DFT results

r2SCAN meta-GGA predicts that the point defect Va(Ru)[0] (site 2 of 2) in C14 Laves phase ZrRu2 (Ru-rich case, periodic cell with 36 atoms) (remark: doubtful: it includes the strain energy of another functional's geometry) has a formation energy of 2.59 eV.

DFT (PBE) gives W3GaN (space group No. 221) a DOS within ~0.4 eV of E_F of 0.464 states/eV per atom.

DFT (PBE) predicts that Al4GeO8 (space group No. 12) has a formation energy per atom of -2.70 eV/atom.

rVV10 gives ThTe3 (space group No. 11) (remark: doubtful: differences from other cells or methods may come from unequal k-meshes, smearings or other settings) an electron band mass of 0.42 m0.

MACE-MPA-0 (machine-learned potential) predicts that NbWTi2O8 (space group No. 71) has an atomic volume of 11.6 Å^3/atom.

DFT (PBEsol) predicts that a thin (110)-oriented layer of Ti2HgSn (~7 Å slab cut parallel to {101} of the tetragonal parent structure, with Zn occupying the outermost Hg sites) has a calculated band gap E_g of 0.00 eV.

DFT-LDA gives O substituting for N in TiN (space group P63/mmc) (1 in 18) a DOS within ~0.4 eV of E_F of 0.385 states/eV per atom.

PBE+D2 gives wurtzite AlSb (remark: doubtful: it includes the strain energy of another functional's geometry) a formation energy per atom of -0.11 eV/atom. As measured, AlSb (F-43m) has a formation enthalpy of -50.4 kJ/mol, or -0.261 eV/atom (298 K).

DFT (PBE) predicts that the (10-10) surface of Y2In (space group No. 194) (9.2-Å-thick slab) has a DOS within ~0.2 eV of E_F of 0.942 states/eV per atom.

PBE0@PBE predicts that Ga4AlAs5 (space group Imm2) has a calculated band gap E_g of 2.10 eV. As measured, Al0.2Ga0.8As (alloy, F-43m) has a band gap of 1.76 eV (film, low temperature, -400 mV bias, photocurrent onset).

DFT (PBEsol) predicts that the (010) surface of TiO2 (space group No. 62) (3.7-Å-thick slab) has a VBM depth below vacuum of 7.85 eV. In the lab, TiO2 (anatase, I41/amd) shows an ionisation energy of 7.3 eV (valence band maximum relative to vacuum).

WC predicts that the (10-11) surface of Ga2Se3 (space group No. 167) (8.0-Å-thick slab) has a conduction band minimum below the vacuum level of 5.05 eV.

MACE-MPA-0 (machine-learned potential) predicts that Sn3CSi20 (space group No. 156) has a second-order elastic constant C44 of 33.23 GPa, a highest phonon frequency at q = 0 for the cell used in the calculation of 510.1 cm^-1 and a ΔH_mix relative to SnSi5 (P3m1) and CSi5 (P3m1) of -14.49 meV/atom.

rev-vdW-DF2 predicts that BiSb5Te9 (space group No. 8) (remark: doubtful: the gap is so narrow that the bands may be crossed or inverted) has a calculated minimum direct energy gap of 0.018 eV.

HSE06@PBE predicts that the point defect S(Se)[0] in Zn4Te2SeS (space group No. 111) (32-site supercell) has a calculated largest E_g near the Fermi energy of 1.829 eV and a calculated energy of the lowest unoccupied state relative to the highest occupied state of 1.829 eV.

DFT-LDA predicts that YAg2Au2In (space group No. 44) has a mean Au–neighbor distance (6 nearest neighbors) of 2.731 Å.